triclinic Ga₆P₃Sb₂As (P1, triclinic), neutral As-on-Sb antisite defect (As_Sb), 48-atom host supercell, chemical potentials taken from the elemental phases
functional: LDA
remark: doubtful: it includes the strain energy of another functional's geometry
formation enthalpy: -0.45 eV

MnGa4 (Im-3m), neutral Ga vacancy, 30-atom cell, Mn-rich
functional: PBE
formation enthalpy: 1.03 eV

trigonal ordered In₀.₅Ga₀.₅N (P3m1, trigonal), neutral In-on-Ga antisite defect (In_Ga) (site 1 of 4), 48-atom host supercell, chemical potentials taken from the elemental phases
functional: PBE+D3(BJ)
remark: doubtful: it includes the strain energy of another functional's geometry
formation enthalpy: 1.12 eV

CsTeSeO6 (Imma), neutral Te vacancy, 36-atom cell, from the pure elements
functional: PET-OMat-S (machine-learned potential)
formation enthalpy: 7.74 eV

hexagonal SiO₂ (P6₃22, hexagonal), neutral O vacancy (V_O) (site 1 of 2), oxygen-rich, 36 atoms/cell
functional: SevenNet-0 (machine-learned potential)
formation enthalpy: 5.26 eV

HfSiO4 (I41/amd), neutral Si-on-Hf antisite, 36-atom cell, from the pure elements
functional: PW91
remark: doubtful: it includes the strain energy of another functional's geometry
formation enthalpy: 7.30 eV

melilite-type ZnBa₂Ge₂O₇, neutral Ge self-interstitial (Geᵢ), 24-atom host supercell, chemical potentials taken from the elemental phases
functional: SevenNet-0+D3(BJ) (machine-learned potential)
formation enthalpy: 2.89 eV

Ge3Si3N8 (P-6), neutral Li interstitial, 28-atom cell, from the pure elements
functional: PBEsol
remark: doubtful: it includes the strain energy of another functional's geometry
formation enthalpy: 1.09 eV